Task: estimate the r²SCAN result for MnSn$_2$V$_8$WO$_{28}$ in P$\bar{1}$.
Answer: magnetic moment 0.00 μ_B/atom